Calculated properties

With r2SCAN meta-GGA, we obtain for vacancy-mediated migration of beryllium in W (Im3̄m, No. 229) (replacing tungsten, with a tungsten-site vacancy as its partner) (remark: not checked against measurements) a migration barrier (in all three dimensions) of 1.89 eV, a top of the highest hop in which the guest moves (above the lowest guest-vacancy pair) of 0.34 eV and a solute-vacancy binding energy (positive if they attract) of 0.09 eV.

Calculations on the complex formed by substitutional tantalum on the hafnium site and an oxygen self-interstitial in ordered Hf₀.₅Zr₀.₅O₂ (Pc, No. 7) (polar orthorhombic phase, Hf and Zr in alternate (001) planes, charge +1, on the O site with 2 Zr at 2.04 to 2.16 Å and 1 Hf at 2.13 Å, atom: Ta with 7 O at 1.94 to 2.18 Å, part of the defect) with r²SCAN ΔSCF (remark: such values missed their lab check, which had only other elements; the frozen core may make Ta's shifts 10 to 20% too large) yield a core-level Ta 4f binding-energy shift (relative to Ta on Hf's site at charge +1) of -0.10 eV, an initial-state part of the Ta 4f shift (relative to Ta on Hf's site at charge +1) of -0.09 eV and a final-state (screening) part of the Ta 4f shift (relative to Ta on Hf's site at charge +1) of -0.01 eV.

With DD-r²SCAN, we obtain for substitutional rhenium on the gallium site in GaP (total spin moment of 0 μB in the 0 charge state and 1 μB in the -1 charge state) (remark: such values missed their lab check) a vertical emission energy if radiative (electron capture at charge 0) of 0.37 eV, a vertical photoionization energy (electron release from charge -1) of 0.71 eV, a vertical emission energy if radiative (hole capture at charge -1) of 1.65 eV and a vertical photoionization energy (hole release from charge 0) of 1.98 eV.

Calculations on a C atom (in C4H13N2Si; bonded to 3 H and N; one of 4 alike) of the adsorbed product of the step O-H* + SiH(NMe2)3 → O-SiH(NMe2)2* + HNMe2 on hydroxylated wurtzite ZnO(0001), with 5.6 bridging OH per nm² (coverage 0.92 per nm²) with HSE06 ΔSCF on r²SCAN+rVV10 geometries (remark: not checked against measurements; the slab has an unscreened polarization field; the product may have lower forms) yield a core-level C 1s binding-energy shift (relative to C bonded to 3 H and N in gaseous SiH(NMe2)3) of -1.55 eV.

Calculations on gaseous YCl2(OSiMe3) (name: dichloro(trimethylsiloxo)yttrium) with ωB97M-V without VV10//ωB97X-D3(BJ) yield a dipole moment of 2.65 D.

Calculations on a Cl atom (bonded to W, and to Ir of the surface; Cl-W 2.78 Å, Cl-surface Ir 2.38 Å) of intact adsorbed WOCl4 on bare Ir(111) (coverage 0.98 per nm²) with RPBE ΔSCF on r²SCAN+rVV10 geometries (remark: not checked against measurements; partly dissociated, with a bond stretched by over 18%; at best metastable, as a reacted form is lower) yield a core-level Cl 2p3/2 binding-energy shift (relative to Cl bonded to W in gaseous WOCl4, after adding the adsorbate-free surface's work function) of -2.76 eV.

Calculations on a bilayer of PtSSe (Se-Pt-S from the bottom) on PtSSe (S-Pt-Se from the bottom) sliding from AbC AcB to AbC BaC stacking (anion positions in capital letters, lowest atomic plane first) with DFT-LDA (remark: the same calculation in r2SCAN+rVV10 missed its lab check) yield a width of a shear domain wall (Frenkel-Kontorova model) of 2.68 nm.

Calculations on an AbC BcA-stacked parallel MgCl₂-on-PtSe₂ heterobilayer (anion positions in capital letters, lowest plane first, strained to remove the lattice mismatch) with HSE06 on r²SCAN+rVV10 geometries (remark: not checked against measurements) yield a valence band maximum relative to the vacuum above (at Γ) of -5.916 eV, a share of the valence band maximum on layer 1 from the bottom of 100 %, a share of the valence band maximum on layer 2 from the bottom of 0.00 %, a conduction band minimum relative to the vacuum above (at 0.44 of the way from Γ to M) of -4.012 eV, a share of the conduction band minimum on layer 1 from the bottom of 99 % and a share of the conduction band minimum on layer 2 from the bottom of 1 %.

With RPBE//rev-vdW-DF2, we obtain for the bond scission of adsorbed NHN that gives NH* and N* on rhodium (100) an activation barrier from the adsorbed reactant of 0.82 eV.

With LAK on r²SCAN geometries, we obtain for an O atom (bonded to 2 In, 1 Ga and 1 Zn; 3.47 Å from the defect) at an O vacancy holding two H (charge +2; as one H on metal and a hydroxyl; the missing O was bonded to 4 In; nearest metals In at 2.1 Å, In at 2.5 Å, In at 2.6 Å, In at 3.1 Å and In at 3.7 Å) in amorphous 3:1:1 indium-gallium-zinc oxide (remark: such values missed their lab check; a learned potential made the glass) a quadrupole coupling C_Q of ¹⁷O of 2.27 MHz.

Calculations on an O atom (neighbours Zn at 1.94 Å (which has 4 O), Zn at 2.04 Å (4 O), Zn at 2.05 Å (5 O), In at 2.06 Å (5 O)) in indium zinc oxide (amorphous, 1 In per 5 Zn) (quenched structure 4, no defects, broadening of 1 eV, energy axis shifted so the ZnO peak matches experiment) with LAK with a full core hole on r²SCAN geometries (remark: such values missed their lab check; a learned potential made the glass) yield an onset of the O K-edge absorption (where the cross-section reaches 0.25 Mb) of 531.50 eV, a centroid of the O K-edge absorption (over 528 to 548 eV) of 538.57 eV, a peak energy of the O K-edge absorption (1st of 2 peaks) of 535.1 eV and a peak energy of the O K-edge absorption (2nd of 2 peaks) of 540.8 eV.

With HSE06//r²SCAN+rVV10, we obtain for initially bare tetragonal SrTiO3(001), TiO2-ended, after replacing 14.9 O per nm² by S (1.21 nm² cell) (remark: a rebuilt layer, which a real surface needn't reach) a highest occupied level of the slab's upper half (relative to vacuum) of -7.20 eV and a lowest unoccupied level of the slab's upper half (relative to vacuum) of -4.64 eV.

With rev-vdW-DF2 on r²SCAN+rVV10 geometries, we obtain for Zr adatom on a free-standing 1H-WS₂ monolayer with two neighbouring V_S2 column vacancies, top and bottom S missing in each (remark: the same calculation in r2SCAN+rVV10 missed its lab check; a lower state that displaces an atom of the sheet isn't counted) a binding energy (at its deepest site, against the free atom, positive if bound) of 6.62 eV and an energy relative to an adatom on the pristine sheet (at its deepest site) of -4.13 eV.

Calculations on perovskite-type GdScO₃ ((110) film, -2% biaxial epitaxial strain, Pnma, apc ≤ bpc) with r²SCAN+rVV10 (remark: this method missed its lab check; r2SCAN+rVV10 missed a lab check of how strain shifts anatase's soft mode) yield a soft-mode frequency along a of 172 cm-1, a soft-mode frequency along b of 172 cm-1, a soft-mode frequency along c of 131 cm-1, a soft-mode share of the ionic permittivity along a of 0.27, a soft-mode share of the ionic permittivity along b of 0.27 and a soft-mode share of the ionic permittivity along c of 0.64.

With PBE0-D3(BJ)//ωB97X-D3(BJ), we obtain for the pre-reaction complex of the gas-phase protolysis InF₃ + (CH₃)₂NNH₂ → In(CH₃N(CH₃)NH)F₂ + HF (singlet spin state) (remark: not checked against measurements) an enthalpy at 298 K relative to the separated reactants of -153.0 kJ/mol.

With r²SCAN+rVV10, we obtain for one H2O molecule in amorphous ZrSiO4 (at one cell's bottleneck, in a ring of 4 Zr, 3 Si and 7 O atoms, centred 1.6 Å from the nearest atom of the undisturbed glass, closest contact H to O 1.71 Å) (remark: not checked against measurements; a learned potential made the glass; for the intact gas, which may also react with the glass) a barrier to permeation (highest point of the easiest path through the glass, relative to the free gas) of 0.47 eV, a barrier to diffusion (highest point of the easiest path through the glass, relative to the lowest site) of 1.80 eV and a zero-point correction to the barrier to permeation of 0.12 eV.

Calculations on an O atom (bonded to 2 In and 2 Zn; 3.14 Å from the defect) at an O vacancy (charge 0; the missing O was bonded to 4 Zn; nearest metals Zn at 1.6 Å, Zn at 1.8 Å, Zn at 1.9 Å, Zn at 2.1 Å and Zn at 3.5 Å) in indium zinc oxide (amorphous, 1 In per 3 Zn) with HSE06 on r²SCAN geometries (remark: such values missed their lab check; a learned potential made the glass) yield a quadrupole coupling C_Q of ¹⁷O of 2.91 MHz.

Calculations on Ti₅₄Si₃₆O₁₀ in the amorphous state (melt-quench model, fixed atomic positions) with PBEsol + Kubo-Greenwood (remark: the same calculation in r2SCAN missed its lab check on glasses; a learned potential made the glass) yield a residual resistivity of 206 μΩ cm.

With a mean-field microkinetic model on rev-vdW-DF2 (worse than guessing on published processes), we obtain for thermal ALD of NiSi on Ni/Si-terminated NiSi(010) (axes b < a < c) from Ni(tmeda)Cl2, then Si2Cl6, then H2 (doses: 10 Pa for 2 s then 100 Pa for 10 s then 100 Pa for 10 s, with 5 s purges, tmeda: tetramethylethylenediamine) (remark: this model missed its lab check; growth from the precursor alone may be false; the model has no sink for the precursor's carbon, so any that stays limits growth; saturation is unsure, as dense layers rebuild the surface; no growth of NiSi; that may be false, as this functional puts deposition too far uphill) a net Ni growth per cycle (100 °C) of 0.0084 atoms/nm² and a net Si growth per cycle (100 °C) of 0.00 atoms/nm².

Calculations on the short-circuited Rh/o-Hf₀.₅Zr₀.₅O₂/Rh heterostructure (polar Pca2_1 phase, all layers (111)-oriented) (6 cation planes thick, ordered alloy, fcc Rh strained to fit the film, abrupt single-domain model, polarization counted from cubic fluorite, with 1/2 H added for each outermost cation at its top interface, polarized away from the top interface) with LDA on r²SCAN+rVV10 geometries (remark: not checked against measurements) yield a shift of the top interface's electron barrier from the stoichiometric interface's of 0.09 eV.

With PBEsol on r²SCAN geometries, we obtain for substitutional silver on the boron site in ZrB₂ (P6/mmm, No. 191) (remark: not checked against measurements; may not be converged with the cell's size) a solution energy (against bulk Ag and bulk B) of 5.46 eV.

With r²SCAN+rVV10, we obtain for the reaction AlMe2(OiPr) → AlMe(OiPr)* + Me* (dissociative adsorption) on unpassivated Pt(111) surface (1.07 nm² surface cell) (remark: its electronic state is in doubt; the saddle covers only a later part of the step) a zero-point correction to the activation barrier (from an intermediate) of -0.01 eV and a zero-point correction to the transition-state energy (relative to the separated reactants) of 0.03 eV.

Calculations on a free-standing [21̄1̄0] nanowire (d = 0.66 nm) of Ni₂Al₃ (P3̄m1, No. 164) (10 atoms per unit cell, composition Al₆Ni₄, T = 300 K, transport along the wire axis) with RPBE on rescaled r²SCAN geometries (remark: not checked against measurements) yield a ballistic conductance (Fermi level shifted by -0.2 eV) of 4.41 G₀, a ballistic conductance (Fermi level shifted by -0.1 eV) of 4.96 G₀, a ballistic conductance (Fermi level shifted by +0.1 eV) of 3.78 G₀ and a ballistic conductance (Fermi level shifted by +0.2 eV) of 0.916 G₀.

With HSE06 hybrid DFT, we obtain for substitutional copper on the boron site in cubic BAs (ground-state configuration in each charge state) (remark: the spin is unsure; not checked against measurements) a relaxation volume (charge 0) of 11.5 Å³, a slope of the formation energy with tensile biaxial strain in the (001) plane (charge 0, minimum over orientations) of -199 meV/%, a slope of the formation energy with tensile biaxial strain in the (001) plane (charge 0, maximum over orientations) of -139 meV/%, a slope of the formation energy with tensile strain under uniaxial stress along [110] (charge 0, minimum over orientations) of -147 meV/% and a slope of the formation energy with tensile strain under uniaxial stress along [110] (charge 0, maximum over orientations) of -49 meV/%.

With LAK on r²SCAN geometries, we obtain for a Ga atom (bonded to 4 O; 3.84 Å from the defect) at an O vacancy holding one H (charge -1; as H on metal; the missing O was bonded to 1 In and 2 Ga; nearest metals Ga at 1.8 Å, In at 2.1 Å, Ga at 2.4 Å, In at 3.0 Å and Ga at 3.6 Å) in amorphous In-Ga oxide (In:Ga = 1:2) (remark: such values missed their lab check; a learned potential made the glass; it may ionize in a larger cell; metals trap two of the electrons, and in HSE06 such forms are almost never as stable as charge +1) a quadrupole coupling C_Q of ⁷¹Ga of -16.3 MHz.

Calculations on a Ge dangling bond (backed by two Ge and one O) with added SH near the interface of HfO2 on Ge(001) (0.3 Å into the Ge from interface 2, the lower (001) face of Ge against HfO2) with HISS (remark: one site in one model; the site was built around H, so may be tight; a lower structure may be missing; a nearby site is lower; a lower state of another sort isn't counted; not checked against measurements) yield a passivation reaction energy (negative if exothermic) exchanging atoms with orthorhombic S8 and H2 molecules (Fermi level at mid-gap of Ge) of -0.16 eV and a passivation reaction energy (negative if exothermic) from H2S, releasing 1/2 H2 (Fermi level at mid-gap of Ge) of 0.34 eV.

Calculations on a C atom (bonded to 3 H and N; one of 2 alike) of intact adsorbed SiMe3(NMe2) on pristine (001) facet of m-HfO₂ (areal coverage of 0.95 per square nanometer) with r²SCAN on r²SCAN+rVV10 geometries (remark: the surface is metastable, as it has a lower form; a bond of the surface opens) yield a Bader charge of C (ground state) of 0.24 e, a Bader charge of C (with the core hole, counting its charge) of -0.83 e, an adsorbate's gain of Bader electrons with the core hole (which overstates the charge transfer) of 0.13 and a range of the initial-state C 1s shifts over the like atoms (highest less lowest) of 0.06 eV.

Calculations on Mg at the Ga site near the GaN(0001) interface with Al₂O₃ on top (6.2 Å from the Al₂O₃/Ga-face GaN(0001) interface (interface 1), on the GaN side) with HISS (remark: one site in one model; shallow levels aren't counted) yield a stable charge with the Fermi level at the VBM of GaN of 0.00 e and a stable charge with the Fermi level at the CBM of GaN of -1 e.

Calculations on an O atom (bonded to 1 In and 2 Ga; 3.83 Å from the defect) at an O vacancy holding two H (charge +2; as one H on metal and a hydroxyl; the missing O was bonded to 2 Ga and 1 Zn; nearest metals Ga at 1.6 Å, Zn at 2.7 Å, Ga at 2.8 Å, Ga at 2.8 Å and Ga at 3.1 Å) in amorphous 1:2:1 indium-gallium-zinc oxide with HSE06 on r²SCAN geometries (remark: such values missed their lab check; a learned potential made the glass; the sign means little, as η is near 1) yield a quadrupole coupling C_Q of ¹⁷O of 4.56 MHz.

With PBE0-D3(BJ)/SMD//B3LYP-D4, we obtain for the aqueous cleavage of the Si-N bond of Si(OH)2F-NHSiH3 (a cluster model of silicon nitride) by HO2⁻ (keeping its O-O bond) (3 further explicit waters, etchant at 1 mol/L, associative path) (remark: this method missed its lab check; ωB97M-V's Si-N barriers are far below those from measured etch rates) a Gibbs energy barrier at 25 °C (largest rise from the reactants or any minimum reached first) of 47.0 kJ/mol and a log10 of the Eyring rate per bond in s⁻¹ (25 °C, 1 mol/L of etchant) of 4.6.

With r2SCAN meta-GGA, we obtain for V-doped Si (Fd-3m, 7.7×10²⁰ cm⁻³, 1.56 at.% substitutional V) (ordered array of charge-neutral dopants, undoped r2SCAN cell parameters, dopant point group -43m) (remark: not checked against measurements) a mean nearest-neighbor distance of V of 2.448 Å, a displacement of V from the lattice site of 0.00 Å, a magnetic moment per dopant of 2.54 μB and a mean nearest-neighbor distance of the replaced atom in the undoped host of 2.357 Å.

Calculations on the SiH₄ adsorbate on a tetragonal WSi₂(112) slab with Si termination and a pre-existing Si adlayer of 14.5 atoms/nm² (surface cell area 1.24 nm²) with rev-vdW-DF2 (remark: the surface itself rearranges; the layer rearranges into a lower form than its reference; an adsorbed state may be short-lived; the search may have missed a lower arrangement of the layer) yield a longest Si-H bond length within the adsorbate of 1.50 Å.